Simulation summary

4H-SiC (P63mc), interstitial Ta, 4H polytype, charge +2, spin 1/2, about Cs symmetry, nucleus: C with 4 Si at 1.88 to 1.89 Å, 4.61 Å from the atom with the most spin, mean of 2 alike by HSE06 => isotropic HFCC for ¹³C 7.39 MHz, b(¹³C) (where A∥ = a + 2b) 0.70 MHz, site spin magnetisation (Voronoi-cell integration) 0.007 electrons, s-orbital spin population in the atom's PAW sphere 0.001 electrons, local p-channel spin population (PAW-sphere projection) 0.003 electrons
C (Fd-3m), Hg on C's site, charge -1, spin 1/2, about C3v symmetry, nucleus: C with 4 C at 1.52 to 1.55 Å, 2.28 Å from the atom with the most spin, mean of 3 alike by DD-PBE0 on HSE06 geometries => isotropic HFCC for ¹³C 32.3 MHz, b(¹³C) (where A∥ = a + 2b) 3.92 MHz, site spin magnetisation (Voronoi-cell integration) 0.032 electrons